## amorphous SiO2 with 4.1 OH per nm², reaction O-[C3H9Si]* + Ru(dmpd)2 → O-Ru(dmpd)* + [C3H9Si]dmpd (Ru(dmpd)2 = bis(2,4-dimethylpentadienyl)ruthenium) at a full inhibitor layer of (dimethylamino)trimethylsilane (bound by SiMe3(NMe2) + H* → SiC3H9* + C2H7N; 2.8 per nm²), less one molecule per cell,, 1.45 nm² cell
optB88-vdW//r2SCAN+rVV10 results
remark: not checked against measurements; from a constrained structure, not a true saddle; one patch of a glass that a learned potential made; the slab has a lower form
transition-state energy (relative to the separated reactants): 1.85 eV
activation barrier (from the adsorbed state): 2.87 eV

## bare tungsten(110), reaction [C2H3O2]* + AlMe3 → Me* + [C2H3O2]AlMe2* (AlMe3 = trimethylaluminium) at a full inhibitor layer of acetic acid (bound by AcOH → C2H3O2* + ½ H2; 7.4 per nm²), in-plane cell area 1.48 nm²
r2SCAN+rVV10 results
remark: not checked against measurements; the top may be a constrained point on the way into the layer
transition-state energy (relative to the separated reactants): 1.31 eV

## bare copper(111), reaction HfCp(NMe2)3 → Hf(C5H5)(NMe2)2* + NMe2* (HfCp(NMe2)3 = (cyclopentadienyl)tris(dimethylamido)hafnium) at a full inhibitor layer of butyl(dimethylamino)dimethylsilane (bound by SiMe2(nBu)(NMe2) → SiC8H20N* + ½ H2; 1.3 per nm²), less one molecule per cell,, in-plane cell area 1.48 nm²
optB88-vdW//r2SCAN+rVV10 results
remark: not checked against measurements; the inhibitors move aside, over an unknown barrier
transition-state energy (relative to the separated reactants): -0.22 eV
activation barrier (from the adsorbed state): 1.19 eV
shift of the transition-state energy by the inhibitor (inhibited less uninhibited surface, each at its best site): 0.18 eV
reaction energy (from the separated reactants to the adsorbed products): -1.09 eV

## amorphous Al2O3 surface bearing 7.2 OH groups per nm², reaction MoCl5 → MoCl4* + Cl* at a full inhibitor layer of ethanol (bound by EtOH + OH* → C2H5O* + H2O; 5.4 per nm²), in-plane cell area 1.11 nm²
optB88-vdW//r2SCAN+rVV10 results
remark: not checked against measurements; one patch of a glass that a learned potential made; the slab has a lower form; the top may be a constrained point on the way into the layer
transition-state energy (relative to the separated reactants): 0.18 eV
shift of the transition-state energy by the inhibitor (inhibited less uninhibited surface, each at its best site): 1.76 eV

## clean TiN(100) surface, reaction [C5H7O2]* + TiCl4 → Cl* + [C5H7O2]TiCl3* at a full inhibitor layer of acetylacetone (enol) (bound by Hacac → C5H7O2* + ½ H2; 3.4 per nm²), in-plane cell area 1.78 nm²
rev-vdW-DF2//r2SCAN+rVV10 results
remark: not checked against measurements; from a constrained structure, not a true saddle; the top may be a constrained point on the way into the layer
transition-state energy (relative to the separated reactants): 1.15 eV

## amorphous HfO2 surface bearing 6.7 OH groups per nm², reaction O-H* + HfI4 → O-HfI3* + HI at a full inhibitor layer of (dimethylamino)trimethylsilane (bound by SiMe3(NMe2) + H* → SiC3H9* + C2H7N; 2.5 per nm²), in-plane cell area 1.19 nm²
r2SCAN+rVV10 results
remark: not checked against measurements; one patch of a glass that a learned potential made
transition-state energy (relative to the separated reactants): 0.51 eV
activation barrier (from the adsorbed state): 1.45 eV
shift of the transition-state energy by the inhibitor (inhibited less uninhibited surface, each at its best site): 2.65 eV
reaction energy (from the separated reactants to the adsorbed products): -0.87 eV
reaction energy (from the separated reactants to the separated products): -0.54 eV

## amorphous SiCN:H dielectric whose H atomic fraction is 39% (represented by Si36N22C28H54), reaction Si-CH3 + HCl → Si-Cl + CH4 of one molecule with one Si-CH3 bond, lowest value found among bonds of this type
rev-vdW-DF2 on r2SCAN+rVV10 geometries results
remark: barely checked against measurements; the glass is a bond-switching model; probably about 0.2 eV too low, to judge by coupled cluster on molecules; a higher saddle may lie on the way
transition-state energy (relative to the free gas and the empty glass): 0.58 eV

## bare ruthenium(0001), reaction Hf(NMe2)4 → C8H23HfN4* + H* (by C-H scission; Hf(NMe2)4 = tetrakis(dimethylamido)hafnium) at a full inhibitor layer of trimethoxy(propyl)silane (bound by Si(nPr)(OMe)3 → SiC6H15O3* + ½ H2; 1.9 per nm²), less one molecule per cell,, in-plane cell area 1.57 nm²
r2SCAN+rVV10 results
remark: not checked against measurements; an unconfirmed saddle
transition-state energy (relative to the separated reactants): -1.77 eV
activation barrier (from the adsorbed state): 0.28 eV
shift of the transition-state energy by the inhibitor (inhibited less uninhibited surface, each at its best site): 1.80 eV

## a-SiN:H ([H] = 20 at.%, cell composition Si44N62H26), reaction Si-N + H2O → Si-OH + H-N of one molecule with one Si-N bond, at one 1.79 Å bond picked for a low transition state and for a low product, with the attacked Si bonded to 1 H and 3 N, and the leaving N to 1 H and 2 Si at angles of 109° and 136° to the bond
rev-vdW-DF2 on r2SCAN+rVV10 geometries results
remark: barely checked against measurements; the glass is a bond-switching model; probably about 0.2 eV too low, to judge by coupled cluster on molecules; includes a lasting rearrangement of the glass
transition-state energy (relative to the free gas and the empty glass): 0.08 eV

## a-Si3N4 surface bearing 4.3 NH2 groups and 4.3 NH groups per nm², reaction Mo(C6H6)2 → Mo(C6H6)* + C6H6, in-plane cell area 1.16 nm²
rev-vdW-DF2//r2SCAN+rVV10 results
remark: r2SCAN+rVV10 missed its lab check on barriers; a lower path may exist; a structure isn't fully relaxed; its edge-sharing tetrahedra may be unusually reactive; one patch of a glass that a learned potential made; the saddle may be that of another motion; the slab has a lower form
transition-state energy (relative to the separated reactants): 1.36 eV

## bare molybdenum(110), reaction MoCl5 → MoCl4* + Cl* at a full inhibitor layer of acetone (bound by acetone → C3H5O* + ½ H2; 4.6 per nm²), less one molecule per cell,, in-plane cell area 1.54 nm²
rev-vdW-DF2//r2SCAN+rVV10 results
remark: not checked against measurements; from a constrained structure, not a true saddle; other bonds change too; the inhibitors move aside, over an unknown barrier
transition-state energy (relative to the separated reactants): -3.19 eV
activation barrier (from the adsorbed state): 1.07 eV

## P-doped silica glass (PSG, atomic P/Si = 1/8, Si32P4O74 supercell), reaction Si-O + HCl → Si-Cl + H-O of one molecule with one Si-O bond, breaking one 1.63 Å bond, chosen for its low saddle-point energy, between an attacked Si with 4 O ligands and a leaving O linking 2 Si at an angle of 127°
r2SCAN+rVV10 results
remark: barely checked against measurements; the glass is a bond-switching model; probably about 0.2 eV too low, to judge by coupled cluster on molecules
transition-state energy (relative to the free gas and the empty glass): 0.58 eV
activation barrier (from the molecule's lowest state beside the bond): 0.95 eV